Formula & Symmetry & System & Method & Remark & Result \\
\hline
LiSr₄Fe₃O₁₂ & Im3̄m, cubic & neutral Fe vacancy (V_Fe), 40-atom cell & r²SCAN & - & DOS near EF (about ±0.4 eV) 0.403 states/eV per atom; spin polarization near EF -39.12 %; net spin magnetic moment per cell 17.87 Bohr magnetons; largest local magnetic moment (spin contribution) 2.623 Bohr magnetons \\
Ca₂Rh₃Zn & R3̄m, rhombohedral & neutral Zn vacancy (V_Zn), 24-atom cell & r²SCAN+D3(BJ)-ATM & - & DOS near EF (about ±0.4 eV) 0.886 states/eV per atom \\
FeCo₂NiB₄ & Pm, monoclinic & C at the B position (C_B) (site 3 of 4), 1 in 16 & BLYP & - & DOS near EF (about ±0.4 eV) 0.408 states/eV per atom \\
monoclinic WP₂ & - & neutral P vacancy (V_P) (6-fold site), 36-atom cell & BEEF-vdW & - & DOS near EF (about ±0.4 eV) 0.413 states/eV per atom \\
Ta6TiC7 & R-3m & Mo substituting for Ta (site 3 of 3), 5.56% Mo & HSE & - & DOS near EF (about ±0.4 eV) 0.253 states/eV per atom \\
SrAl3Si & I4mm & Ge substituting for Si, 1 in 5 & optB88-vdW & - & DOS near EF (about ±0.4 eV) 0.384 states/eV per atom \\
MoSi₂C₃ & P6₃mc, hexagonal & neutral Si antisite on the Mo site (Si_Mo), 48-atom cell & rev-vdW-DF2 & - & DOS near EF (about ±0.4 eV) 0.308 states/eV per atom \\
ScNiAl & P31m, trigonal & neutral Ni vacancy (V_Ni) (9-fold site), 27-atom cell & MVS & - & DOS near EF (about ±0.4 eV) 0.648 states/eV per atom \\
Fe₁₂Co₃Ni & Pm3̄m, cubic & - & HSE & - & DOS near EF (about ±0.4 eV) 0.314 states/eV per atom; spin polarization near EF -45.99 %; largest local magnetic moment (spin contribution) 3.070 Bohr magnetons \\
Ca₄Al₃Si & Pmm2, orthorhombic & neutral Ca vacancy (V_Ca) (next to 3 Al and 4 Si), 32-atom cell & GGA-PBEsol & - & DOS near EF (about ±0.4 eV) 0.626 states/eV per atom \\
HfV8MoW2 & P3m1 & - & GGA-PBEsol & - & DOS near EF (about ±0.4 eV) 0.752 states/eV per atom; ΔE_mix vs. P3m1 HfV₈W₃ and P3m1 HfV₈Mo₃ 0.386 meV per atom \\
SrTiVO₅ & C2/c, monoclinic & Rb at the Sr position (Rb_Sr), 1 in 4 & GGA-PBEsol & - & DOS near EF (about ±0.4 eV) 0.376 states/eV per atom; spin polarization near EF 44.51 %; net spin magnetic moment per cell 2.894 Bohr magnetons; largest local magnetic moment (spin contribution) 0.469 Bohr magnetons \\
Mg₄Au₂Ag₃ & P3̄m1, trigonal & neutral Au vacancy (V_Au), 36-atom cell & r²SCAN+D3(BJ)-ATM+SOC & - & DOS near EF (about ±0.4 eV) 0.276 states/eV per atom \\
Hf₃TaS₂Se₆ & P2/m, monoclinic & - & HSE06+D3(BJ) & - & DOS near EF (about ±0.4 eV) 0.246 states/eV per atom \\
Nb₅Te₄ & I4/m, tetragonal & Mo at the Nb position (Mo_Nb) (12-fold site), 1 in 15 & GGA-PBEsol & doubtful: it relaxed to a cell whose proportions differ from the given one's by over 8% & DOS near EF (about ±0.4 eV) 0.657 states/eV per atom \\
L12 Ag₃In & - & Pd at the In position (Pd_In), 1 in 8 & SG4 & - & DOS near EF (about ±0.4 eV) 0.293 states/eV per atom \\
CoAu₃Al₆ & P3m1, trigonal & Cu at the Au position (Cu_Au) (next to 7 Al), 1 in 12 & rev-vdW-DF2 & - & DOS near EF (about ±0.4 eV) 0.245 states/eV per atom \\
Zr3NbC2N2 & R-3m & neutral Zr-on-Nb antisite, 32-atom cell & GGA-PBEsol & - & DOS near EF (about ±0.4 eV) 0.303 states/eV per atom \\
Ni₄AuSn & C2/m, monoclinic & - & AM05 & - & DOS near EF (about ±0.4 eV) 1.277 states/eV per atom \\
TaCo₂Cu & P4/mmm, tetragonal & Zr at the Ta position (Zr_Ta), 1 in 8 & r²SCAN+SOC & doubtful: the average over energy may be far from the value at the Fermi level itself, and can even change the other way & DOS near EF (about ±0.4 eV) 0.408 states/eV per atom \\
Ba₂Zn₄InGe₃ & P4̄m2, tetragonal & - & r²SCAN & - & DOS near EF (about ±0.4 eV) 0.260 states/eV per atom \\
HfMoN2 & P-6m2 & neutral B interstitial, 32-atom cell & GGA-PBEsol & - & DOS near EF (about ±0.4 eV) 0.451 states/eV per atom \\
RuIr₃ & P6₃/mmc, hexagonal & Co at the Ru position (Co_Ru), 1 in 6 & r²SCAN+rVV10 & - & DOS near EF (about ±0.4 eV) 1.030 states/eV per atom; spin polarization near EF -1.91 %; net spin magnetic moment per cell 2.972 Bohr magnetons; largest local magnetic moment (spin contribution) 2.133 Bohr magnetons \\
SrPt₄Ga₂ & P4₂/mnm, tetragonal & neutral B interstitial defect (Bᵢ), 28-atom cell & r²SCAN & - & DOS near EF (about ±0.4 eV) 0.330 states/eV per atom \\